First-principles data

compound & symmetry & functional & result \\
\hline
potassium hexafluororhenate(IV) & P$\bar{3}$m1 & r2SCAN & B/G 2.03; compressional wave velocity 3.45 km s⁻¹; transverse speed of sound 1.88 km s⁻¹; v$_m$ 2.10 km s⁻¹; θ$_D$ 253 K; minimum lattice thermal conductivity κ$_{min}$ 0.66 W/mK \\
hexagonal lithium manganese borate & - & HSE06 & computed direct gap E$_g$^dir 4.21 eV \\